First-principles data

p(2×2) asymmetric-dimer reconstruction of clean Si(100), surface Si atom (bonded to 3 Si, and to Co of the adsorbate; 0.3 Å below the adsorbate-free surface's top heavy atom) beside intact adsorbed Co(CO)3(NO), surface coverage 0.85 nm⁻² | PBEsol ΔSCF on r2SCAN+rVV10 geometries (remark: its lab check passed, but had no case like this) | core-level Si 2p3/2 binding energy (from the vacuum level of the adsorbate-free surface, calibrated to one measured line): 104.20 eV | core-level Si 2p3/2 binding-energy shift (relative to the substrate's own line): -0.14 eV
H2(ads) → 2 H(ads) on mixed-terminated (N/Ti) TiN(100) | harmonic transition-state theory on optB88-vdW//rev-vdW-DF2 (remark: the same calculation in rev-vdW-DF2 missed its lab check on barriers) | log10 of the forward rate constant in s⁻¹ (200 °C): 2.1 | log10 of the forward rate constant in s⁻¹ (300 °C): 3.7 | log10 of the forward rate constant in s⁻¹ (400 °C): 4.8 | log10 of the backward rate constant in s⁻¹ (300 °C, per site at unit coverages): 8.5 | log10 of the reaction probability per collision from the gas (300 °C): -9.4
aqueous cleavage of the Si-C bond of Si(OH)3-CH2SiH3 (a cluster model of SiC or SiCO) by F⁻ with NH4⁺, 3 additional explicit water molecules, 1 M preassociated etchant, associative pathway | ωB97M-V/SMD//B3LYP-D4 (remark: this method missed its lab check) | Gibbs energy of the reactant complex relative to the separated reactants (25 °C): 15.4 kJ/mol | Gibbs energy of the first transition state relative to the separated reactants (Si-F forms, 25 °C): 49.9 kJ/mol | Gibbs energy of the intermediate relative to the separated reactants (adduct, 25 °C): 34.7 kJ/mol | Gibbs energy of the second transition state relative to the separated reactants (Si-C breaks and H transfer, 25 °C): 137.0 kJ/mol | Gibbs energy of the product complex relative to the separated reactants (25 °C): -59.3 kJ/mol
amorphous In-Ga-Zn oxide (In:Ga:Zn = 2:3:1), O atom (of those within 4 Å) whose 1s level changes most at interstitial H (charge -1) | LAK on r2SCAN geometries (remark: such values missed their lab check; a learned potential made the glass; some sites include a lasting rearrangement of the glass; most sites probably have a lower form) | size of the quadrupole coupling C_Q of ¹⁷O (mean over 8 sites): 4.03 MHz | size of the quadrupole coupling C_Q of ¹⁷O (lowest of 8 sites): 2.41 MHz | size of the quadrupole coupling C_Q of ¹⁷O (highest of 8 sites): 6.21 MHz | scatter (1σ) of the size of the quadrupole coupling C_Q of ¹⁷O (over 8 sites): 1.11 MHz
Al(C2H5)2Cl(ads) on NiAl(110) with Al/Ni termination | optB88-vdW//rev-vdW-DF2 (remark: the same calculation in rev-vdW-DF2 missed its lab check on binding energies) | harmonic free energy of adsorption at 10 Pa (200 °C): -0.07 eV | harmonic free energy of adsorption at 10 Pa (300 °C): 0.20 eV | harmonic free energy of adsorption at 10 Pa (400 °C): 0.47 eV
OH-terminated amorphous HfO2 (6.7 OH nm⁻²), reaction C3H9Si* + H2O → C3H10OSi + H* at a full inhibitor layer of chlorotrimethylsilane (bound by SiMe3Cl + H* → SiC3H9* + HCl; 2.5 per nm²), supercell area 1.19 nm², p_gas = 10 Pa | transition-state theory on ωB97M-V//r2SCAN+rVV10 (remark: r2SCAN+rVV10 missed its lab check on layers' densities and losses; one patch of a glass that a learned potential made; with estimated vibrations) | log10 of the net rate per site in s⁻¹, ignoring competing reactions (150 °C): -13.7 | log10 of the net rate per site in s⁻¹, ignoring competing reactions (250 °C): -11.0 | log10 of the net rate per site in s⁻¹, ignoring competing reactions (350 °C): -9.2 | log10 of the net rate per site in s⁻¹, ignoring competing reactions (450 °C): -7.8
initially clean α-Al2O3(0001) surface after adsorption of 2.9 HCl molecules per nm², removal of one surface atom as H2O(g), 1.37 nm² slab cell | r2SCAN+rVV10 (remark: not checked against measurements; an upper bound) | removal energy (at the easiest site found, with any ligands taken from the surface): 2.97 eV
gas-phase dissociation GaBr3(OMe2) → GaBr2(OMe2) + Br | r2SCAN-D4//ωB97X-D3(BJ) (remark: not checked against measurements) | bond dissociation energy at 0 K: 3.72 eV